r²SCAN gives AgAuCu (I4mm) a formation enthalpy of -0.01 eV per atom. LDA gives Ca4Ta2O9 (P63/m) (remark: doubtful: it includes the strain energy of another functional's geometry) a formation enthalpy of -3.43 eV per atom. r²SCAN gives LaNOSr (R3m) a formation enthalpy of -2.23 eV per atom. LDA gives Sr2MgZr3N6 (C2/m) a formation enthalpy of -1.64 eV per atom.